Computed values

[PBEsol+SOC] W2AlN (space group P6_3/mmc): DOS(EF) = 0.464 states/eV per atom
[LDA] CoSb6Te2 (space group P-62m), at 2 GPa: DOS(EF) = 0.630 states/eV per atom
[vdW-DF-cx] WCrO6 (space group P4/mmm), at 3 GPa (remark: doubtful): DOS(EF) = 0.606 states/eV per atom
[PBE] LiVSe2 (space group R-3m), at 2 GPa: DOS(EF) = 1.395 states/eV per atom, average vF = 0.861 10⁵ m/s, spin polarisation near the Fermi level = 100 %, maximum local spin moment = 1.795 μ_B
[PBE] Ag (space group Im-3m): DOS(EF) = 0.284 states/eV per atom, average vF = 13.80 10⁵ m/s
[PBE] Pt2PdNiSi4 (space group Pm): DOS(EF) = 0.265 states/eV per atom
[PBEsol] HfTiGe2 (space group P2_1/m), with the lattice vectors of HfTiSi2: DOS(EF) = 0.184 states/eV per atom
[PBE] CSi2 (space group C2/m), (100) plane strained biaxially by -0.8%: DOS(EF) = 0.206 states/eV per atom, strain-induced change in total energy = 1.424 meV per atom, mean biaxial stress (tension positive) = -2.081 GPa